We ran HSE on Zn<sub>2</sub>HgCdSe<sub>4</sub> (P-42m) (in the CdHgZn<sub>2</sub>S<sub>4</sub> lattice) and found that its calculated E<sub>gap</sub> is 1.7 eV. When Ta<sub>2</sub>NaKO<sub>6</sub> (Fm-3m) is calculated with GGA-PBEsol, the atomic volume is 13 Å^3/atom. When Mg3Zn3S2Te3Se (Cm) (+2% uniaxial strain along [010]) is calculated with HSE, the calculated E<sub>gap</sub> is 2.5 eV. We ran PET-OMAD-S (machine-learned potential) on Zn<sub>4</sub>CaTe<sub>5</sub> (I-4m2) and found that its lowest ω<sub>opt</sub>(Γ) (< 0 if imaginary) is 12.55 1/cm.